DFT results

At the r2SCAN meta-GGA level, the N_{Ge}-C_{Ge} complex in diamond-cubic Ge (at the measured lattice, charge -1, atom: N with 3 Ge at 1.94 Å, part of the defect) shows a Bader charge of N (ground state) of -1.39 e.
At the r2SCAN ΔSCF on r2SCAN+rVV10 geometries level, a B atom (bonded to 4 H and B, and to 2 Ni of the surface) of intact adsorbed B2H6 on clean NiSi(010) slab (Miller indices referred to the Pnma cell with b shortest) (at a coverage of 0.89/nm²) (remark: its lab check passed, but had no case like this; the thin slab distorts; the surface is metastable, as it has a lower form; at best metastable, as a reacted form is lower; a bond of the surface opens) shows a core-level B 1s binding energy (from the Fermi level, calibrated to one measured line) of 190.40 eV.
According to HSE06 hybrid DFT, the Cl_O defect in a-In-Ga-O (In/Ga = 1/5) (in place of an O atom that had three Ga nearest neighbors at 1.84, 1.84 and 1.92 Å) (remark: a learned potential made the glass; not checked against measurements; one site in one model; includes a lasting rearrangement of the glass) has a reaction energy of filling the O vacancy (negative if favourable) (from ½Cl2, charge 0 when empty and +1 when filled, Fermi level at the conduction band minimum) of -1.23 eV and a reaction energy of filling the O vacancy (negative if favourable) (from ½Cl2, charge +2 when empty and +1 when filled, Fermi level at the conduction band minimum) of -2.97 eV.
According to LDA on r2SCAN+rVV10 geometries, an Y_Al–O_N complex at the 180° domain wall lying in the (101̄0) plane of wurtzite AlN (IDB* inversion domain boundary, zigzag, net defect charge +1e, x, y, z = (0.333, 0.667, 0) and (-0.333, 0.333, 0) in the nonpolar parent phase, one defect in every 93 Å² of boundary) (remark: not checked against measurements; uncorrected for its images' field, which can attract the wall) has a binding energy to the wall (positive if they attract) of 0.217 eV and a size of its energy difference between the two domains of 0.000 eV.
At the DD-RSH-CAM level, an Ag_{W} center in 2H-WS₂ shows a distance from the Ag atom to its nearest neighbour, S (charge +1) of 2.40 Å, a displacement of the Ag atom from the lattice site (charge +1) of 0.36 Å, a distance from the Ag atom to its nearest neighbour, S (charge 0) of 2.46 Å, a displacement of the Ag atom from the lattice site (charge 0) of 0.15 Å, a distance from the Ag atom to its nearest neighbour, S (charge -1) of 2.45 Å and a displacement of the Ag atom from the lattice site (charge -1) of 0.35 Å.
According to RPBE + transition-state theory with r2SCAN vibrations, the Si adatom on the Si-terminated (011) surface of MnP-type IrSi (unreconstructed, termination with the lowest surface energy) (remark: the same calculation in r2SCAN missed its lab check on pure metals' adatoms; the perfect crystal would probably distort at 0 K; the crystal distorts easily, so it may depend on the cell) has a log10 of the defect's own diffusion coefficient in cm²/s at 300 °C (along [100]) of -13.7.
At the LAK on r2SCAN geometries level, an In atom (bonded to 5 O; 3.99 Å from the defect) at an O vacancy (charge 0; the missing O was bonded to 2 In and 1 Zn; nearest metals Zn at 1.7 Å, In at 1.8 Å, In at 2.2 Å, Zn at 2.7 Å and Zn at 3.1 Å) in InGaZnO₄ in the amorphous phase (remark: such values missed their lab check, which had only other elements; a learned potential made the glass) shows a quadrupole coupling C_Q of ¹¹⁵In of 318 MHz.
At the r2SCAN meta-GGA level, polar orthorhombic (Pca21) HfO2 with Si on 3.12% of the cation sites and uncompensated vacancies on 1.56% of the O sites (stress-free, one quasi-random Hf31SiO63 cell, uniform polarization reversal with the polar and spacer layers swapping roles) (remark: the same calculation in r2SCAN+rVV10 missed its lab check; another path to the same state is lower; real films switch at far lower fields) shows an intrinsic coercive field from the path's steepest slope (forward) of 13.6 MV/cm and an intrinsic coercive field from the path's steepest slope (backward) of 9.4 MV/cm.
At the r2SCAN+rVV10 with HSE06 band edges level, an Y_{As} center in monoclinic As₂Se₃ (P2₁/c) (Wyckoff position 4e, coordinated by 3 Se at 2.42 Å on average) (remark: such peaks were too low in GaN) shows an emission peak if radiative (electron capture at charge +2) of 0.69 eV.
According to DFT (PBEsol), Heusler Ni₂TaAl (after r2SCAN structural relaxation) (remark: the lattice has imaginary phonons at 295 K in one or more functionals) has a product ρλ of resistivity and mean free path (constant mean free path) of 12.0 ×10⁻¹⁶ Ω m².
At the r2SCAN+rVV10 level, Gd-substituted m-phase ZrO₂ (P21/c) with a Gd cation fraction of 6.25% and a compensating O-vacancy fraction of 1.56% (polar-phase (001) in-plane lattice, ε_∥ = -1%, this phase in its lowest-energy epitaxial orientation, single quasirandom Zr₃₀Gd₂O₆₃ supercell) shows a mean Born effective charge of Gd of 3.98 e, a mean Born effective charge of Zr of 5.28 e and a mean Born effective charge of O of -2.64 e.
According to HSE06+rVV10 on r2SCAN+rVV10 geometries, one Na atom on free-standing monolayer 1H-MoS2 with two neighbouring empty S columns (remark: not checked against measurements) has a barrier to pass through the sheet from where it lands of 3.53 eV.
At the r2SCAN on HSE06 geometries level, Mg on Si's site next to N on O's site in α-quartz SiO2 (P3221) (charge -1, spin 1, about C1 symmetry, nucleus: O with 2 Si at 1.60 to 1.62 Å, 2.71 Å from the atom with the most spin) shows a quadrupole coupling eQVzz/h of ¹⁷O of -4.88 MHz and a net spin on the atom (in its Voronoi cell) of 0.018 electrons.
According to optB88-vdW//r2SCAN+rVV10, the reaction O-H* + Ru(cymene)(chd) → O-Ru(chd)(cymene·H)* (Ru(cymene)(chd) = (1,3-cyclohexadiene)(p-cymene)ruthenium) on amorphous Al2O3 with 7.2 OH per nm² (1.11 nm² cell) (remark: not checked against measurements; one patch of a glass that a learned potential made; the slab has a lower form) has a reaction energy (from the separated reactants to the adsorbed products) of -0.41 eV.
According to ωB97M-V/SMD//B3LYP-D4, the second intermediate in the aqueous cleavage of the Si-Si bond of SiH(OSiH3)(SiH3)-SiH3 (a cluster model of silicon's native oxide) by water (3 further explicit waters, in pure water, associative path; at this point: adduct) has a Si-Si Wiberg bond order (bond to the leaving group) of 0.94, an intrinsic atomic orbital charge on the central Si of 0.71 e and an intrinsic atomic orbital charge on the leaving Si of 0.31 e.
According to RPBE//r2SCAN+rVV10, the etch step CF4(g) → CF3 (on 1 Pd) + F (on 3 Pd) (CF4 breaking its C-F bond) on bare Pd(111) (1.05 nm² cell) (remark: not checked against measurements; its electronic state is in doubt) has an adsorption energy before reaction (negative if bound) of 0.22 eV and a reaction energy (from the separated reactants to the product) of 1.21 eV.
According to DD-RSH-CAM, a Ge_{Si} center in orthorhombic Si₂ON₂ (Cmc2₁) (remark: this charge state isn't settled) has a distance from the Ge atom to its nearest neighbour, O (charge +1) of 1.75 Å, a displacement of the Ge atom from the lattice site (charge +1) of 0.04 Å, a distance from the Ge atom to its nearest neighbour, O (charge 0) of 1.72 Å, a displacement of the Ge atom from the lattice site (charge 0) of 0.02 Å, a distance from the Ge atom to its nearest neighbour, N (charge -2) of 1.90 Å and a displacement of the Ge atom from the lattice site (charge -2) of 0.43 Å.
At the DD-r2SCAN level, the Hᵢ-P_{C} complex in 4H-SiC (most stable configuration of each charge state) (remark: not checked against measurements) shows a relaxation volume (charge 0) of 14.2 Å³, a slope of the formation energy with tensile biaxial strain in the (001) plane (charge 0) of -359 meV/%, a slope of the formation energy with tensile strain under uniaxial stress along [100] (charge 0, minimum over orientations) of -145 meV/% and a slope of the formation energy with tensile strain under uniaxial stress along [100] (charge 0, maximum over orientations) of -142 meV/%.
At the harmonic transition-state theory on RPBE//rev-vdW-DF2 level, cleavage of hydrogen from surface-bound CHOH, with COH and H both staying adsorbed, on Al₃Ti(110) terminated by aluminum shows a log10 of the forward rate constant in s⁻¹ (200 °C) of 9.1, a log10 of the forward rate constant in s⁻¹ (300 °C) of 9.8, a log10 of the forward rate constant in s⁻¹ (400 °C) of 10.3 and a log10 of the backward rate constant in s⁻¹ (300 °C, per site at unit coverages) of 10.5.
At the ωB97X-D3(BJ) level, gaseous MoCpF⁻ (doublet, anion of: (cyclopentadienyl)fluoromolybdenum) shows a zero-point energy of 2.287 eV.
At the RPBE on r2SCAN geometries level, Ti-for-W substitution in amorphous WSi₂ (mean across local environments, one per site) (remark: not checked against measurements; a learned potential made the glass; sites were chosen for an easy hop of the host's atom) shows a binding energy to a neighbouring W vacancy (positive if they attract) of -0.19 eV, a barrier to hop into a neighbouring W vacancy of 1.25 eV and an activation energy of the vacancy hop relative to W's own (barrier difference less binding) of -0.80 eV.
At the scalar-relativistic r2SCAN level, a free pair of neutral nitrogen and krypton atoms (lowest-lying state found, unrestricted orbitals) shows an expectation value of S² (1.5 Å apart) of 0.76, an expectation value of S² (1.6 Å apart) of 0.76, an expectation value of S² (1.8 Å apart) of 0.76, an expectation value of S² (2 Å apart) of 3.76, an expectation value of S² (2.2 Å apart) of 3.76 and an expectation value of S² (2.4 Å apart) of 3.76.
At the rev-vdW-DF2 on r2SCAN+rVV10 geometries level, single Ru atom on freestanding 1T-TiS₂ monolayer with two S vacancies at nearest sites on opposite faces (remark: not checked against measurements; the empty opening is metastable) shows a barrier to pass through the sheet from where it lands of 0.75 eV.
According to r2SCAN meta-GGA, an In atom (neighbours O at 2.10, 2.17, 2.21, 2.23, 2.28 and 2.31 Å; H at 2.30 Å; nearest metal Zn at 3.03 Å; 2.3 Å from the defect) at interstitial H (charge 0; as H on metal; nearest metals Zn at 1.7 Å, Zn at 1.8 Å, In at 2.3 Å, In at 2.7 Å and Zn at 3.5 Å) in amorphous In-Zn oxide (In:Zn = 1:2) (remark: a learned potential made the glass; this form is never the stable one in HSE06) has a net s spin on the atom (in its PAW sphere) of -0.003 electrons, a net p spin on the atom (in its PAW sphere) of -0.002 electrons and a net d spin on the atom (in its PAW sphere) of 0.002 electrons.